clinopyroxene FeCaGe₂O₆(001), t_film = 7.8 Å
functional: r²SCAN
ionization potential: 3.8 eV

TiGeO4 [P21/c], (001) surface, 7.4 Å film
functional: AM05
ionization potential: 6.3 eV

CdCN2 [R-3m], (10-10) surface, 6.1 Å film
functional: HISS
ionization potential: 6.3 eV

AuSn4Sb3 [Pmn21], (110) surface, 12.0 Å film
functional: r2SCAN+SOC
ionization potential: 4.4 eV

ZnBeS₂, (010) film, film thickness ~7 Å, {110}-oriented with respect to the parent cubic axes, Te in place of the outermost S
functional: r²SCAN
ionization potential: 5.4 eV

ordered Mg₀.₄Cd₀.₆S(100) [I-4m2], t_film = 4.1 Å
functional: WC
ionization potential: 6.1 eV

InGa4NAs4 [Cm], (010) surface, 5.9 Å film
functional: HSE
ionization potential: 5.6 eV

AuCa₂O₂Br(11-20) [R-3m], t_film = 7.5 Å
functional: WC
ionization potential: 4.1 eV

Ag₂S₃(100) [Fdd2], t_film = 6.0 Å
functional: r²SCAN
ionization potential: 5.8 eV

PbCs₂F₆(11-20) [P-3m1], t_film = 12.8 Å
functional: GGA-PBEsol
ionization potential: 8.1 eV

BeCd3S2Te2 [R3m], (11-20) surface, 10.5 Å film
functional: HSE12
ionization potential: 6.1 eV

Zn₂MgTe₃(110) [C222₁], t_film = 11.8 Å
functional: GGA-PBEsol
ionization potential: 5.6 eV